Calculated properties

Task: estimate the r2SCAN-D4/SMD//B3LYP-D4 with 12 explicit outer waters result for the aqueous half-reaction [CuF2(H2O)4]⁺ + e⁻ ⇌ [CuF2(H2O)4] (remark: the method's mean absolute error on like measurements is 0.30 V; a species often fell apart among outer waters; a structure keeps a stray imaginary mode).
Answer: standard reduction potential vs SHE 1.61 V